First-principles data

Within DFT-r2SCAN, substitutional In on the Si site at the Si-core vacancy-type Frank partial in hexagonal SiC (P6₃mc, hexagonal) (4H polytype, b = 1/4[0001], u = ⟨11-20⟩, stacking-fault plane (0001), lowest-energy core model found, linear defect density 1 per 12.3 Å) is found to have an In nearest-neighbour distance at the dislocation core (q = 0) of 2.16 Å, a q_Löwdin(In) at the dislocation core, defect charge q = 0 of 0.68 e, a core-centre distance of the minimum-energy site, charge 0 of 2.1 Å and a Voronoi excess volume, before segregation, of its most favourable core site at charge 0 of 13.7 %. In replacing Ga at an edge-type threading dislocation with an a-type Burgers vector in hexagonal GaN (P6₃mc, hexagonal) (Burgers vector 1/3⟨11-20⟩, line along [0001], glide plane (1-100), core structure: 8 ring, one defect per 10.4 Å of line) was studied in DFT-r2SCAN, where its shortest interatomic distance from In in the bulk crystal (charge state 0) equals 2.11 Å, its Löwdin atomic charge on In in the bulk (q = 0) equals 0.99 e and its defect-induced volume change upon relaxation in the bulk, charge 0 equals 7.5 Å3.